DFT results

Calculations on Li3V5O10 [P-1] with r2SCAN+U yield a net moment of 0.0 μB per atom.

Calculations on SrAl4O7 (31-1) [C2/c] with r2SCAN yield a surface energy of 1.3 J/m².

With r2SCAN, we obtain for TaRu2 (100) [Pnma] a work function of 4.2 eV.

With r2SCAN, we obtain for ScTi3N4 [Pm-3m] a computed band gap of 0.0 eV.